| Crystal | Symmetry | Case | Theory | Remark | Result |
|---|---|---|---|---|---|
| rutile TiO2 | - | (110) film strained 25% of the way to the lattice of RuO2, space group Cmmm | r2SCAN+rVV10 | not checked against measurements; its symmetry isn't settled | share of O in the valence band edge 0.98; share of Ti in the conduction band edge 0.97 |
| a-SiC:H (42 at.% H, Si40C44H60) | - | reaction Si-C + HF → Si-F + H-C of one molecule with one Si-C bond, a single bond of length 1.9 Å selected for low TS energy, target Si bound to 4 C, departing C bound to 4 Si at 84°, 104° and 136° from the bond | r2SCAN+rVV10 | barely checked against measurements; the glass is a bond-switching model; probably about 0.2 eV too low, to judge by coupled cluster on molecules | transition-state energy (relative to the free gas and the empty glass) 0.54 eV; activation barrier (from the molecule's lowest state beside the bond) 1.04 eV |
| amorphous In-Ga oxide (In:Ga = 3:1) | - | In atom (bonded to 6 O at 2.12 to 2.30 Å), defect-free, quenched sample 1 | LAK on r2SCAN geometries | such values missed their lab check, which had only other elements; a learned potential made the glass | quadrupole coupling C_Q of ¹¹⁵In -119 MHz |
| β-Si3N4(0001) with 6.0 OH and 6.0 NH per nm² | - | ordered monolayer of the silanetriol C18H40O3Si (O-H* + R-Si(OH)3 → O-Si(OH)2R* + H2O, R = octadecyl), 2 molecules per nm², 1 per cell | rev-vdW-DF2 | not checked against measurements; the silanes aren't cross-linked | reaction energy per molecule (from the uncoated surface and the gas, negative if favourable) -2.05 eV; reaction energy per area (from the uncoated surface and the gas, negative if favourable) -4.1 eV/nm² |
| H–Pb pair (neutral atoms, isolated) | - | lowest state found, V(r)/(Z_1Z_2e²/4πε_0r) | scalar-relativistic r2SCAN | not checked against measurements; lacks spin-orbit coupling, which matters here | screening function (0.45 Å apart) 0.0760; screening function (0.5 Å apart) 0.0622; screening function (0.6 Å apart) 0.0424; screening function (0.7 Å apart) 0.0295; screening function (0.8 Å apart) 0.0207; screening function (0.9 Å apart) 0.0144 |
| gaseous TiCl4(PH3) | - | name: tetrachloro(phosphine)titanium | ωB97M-V//ωB97X-D3(BJ) | not checked against measurements | vertical ionization energy 10.17 eV; vertical electron affinity 2.51 eV |
| alumina | R-3c | corundum lattice, sheared along [1-100] on the (11-20) plane, remaining stresses kept at zero | r²SCAN | - | distance between the Al-O neighbours that the load stretches most (at 0% shear strain) 1.967 Å; distance between the Al-O neighbours that the load stretches most (at 1.4% shear strain) 1.978 Å; distance between the Al-O neighbours that the load stretches most (at 3.5% shear strain) 1.996 Å; distance between the Al-O neighbours that the load stretches most (at 7% shear strain) 2.034 Å; distance between the Al-O neighbours that the load stretches most (at 10.5% shear strain) 2.083 Å; distance between the Al-O neighbours that the load stretches most (at 14% shear strain) 2.154 Å |
| rutile tin dioxide | - | Sn-site Fe (Fe_{Sn}), charge 0, spin 2, about D2h symmetry, nucleus: Fe with 6 O at 1.91 to 2.06 Å, part of the defect and with the most spin | HSE | - | net spin on the atom (in its Voronoi cell) 3.759 electrons; net s spin on the atom (in its PAW sphere) 0.019 electrons; net p spin on the atom (in its PAW sphere) 0.026 electrons; net d spin on the atom (in its PAW sphere) 3.688 electrons |
| SiH adsorbed on the Si-terminated (10-11) surface of hexagonal MoSi2 | - | - | RPBE//rev-vdW-DF2 | the same calculation in rev-vdW-DF2 missed its lab check | formation energy (against SiH4(g) and H2(g)) -0.58 eV |
| gaseous GeMe3Br | - | name: bromotrimethylgermane | PBE0-D3(BJ)//ωB97X-D3(BJ) | not checked against measurements; the ion is at best metastable | anion vertical detachment energy (the anion is in loosely held pieces) 3.33 eV |
| gas-phase dissociative ionization e⁻ + Al(tBu)3 → Al(tBu)2 + tBu⁺ + 2 e⁻ | - | - | r2SCAN-D4//ωB97X-D3(BJ) | not checked against measurements | thermochemical threshold energy at 0 K 9.21 eV |
| amorphous oxide with a metal composition of In:Ga:Zn = 3:1:2 | - | In atom (bonded to 5 O; 2.53 Å from the defect) at an O vacancy holding one H (charge +1; as H on metal; the missing O was bonded to 3 In and 1 Zn; nearest metals Zn at 1.8 Å, In at 2.1 Å, In at 2.5 Å, In at 2.6 Å and Zn at 3.6 Å) | r²SCAN | such values missed their lab check, which had only other elements; a learned potential made the glass | quadrupole coupling C_Q of ¹¹⁵In -161 MHz; field-gradient asymmetry η 0.78 |